First-principles data

DD-r²SCANH gives SNF in P-42<sub>1</sub>c, No. 114 (at 1 GPa) a calculated band gap of 6.32 eV.
DFT (r2SCAN) predicts that Al<sub>2</sub>InGa<sub>2</sub>As<sub>5</sub> in Cm, No. 8 (+2.4% biaxial strain in the (010) plane, other dimensions held) has an energy relative to the unstrained cell of 14.08 meV/atom and a mean in-plane stress, positive in tension of 3.739 GPa.
r²SCAN+D3(BJ) gives CdAlInGeSbAs<sub>3</sub> in P1, No. 1 (remark: doubtful: it includes the strain energy of another functional's geometry) an energy of mixing from CdIn2GeSbAs3 and CdAl2GeSbAs3 in the Cm structure of -2.081 meV/atom.
DFT (r2SCAN) predicts that Na<sub>2</sub>AgCl<sub>3</sub> in Immm, No. 71 (+1% biaxial strain in the (001) plane) (remark: without LO-TO splitting) has a highest zone-center phonon of 182 cm-1.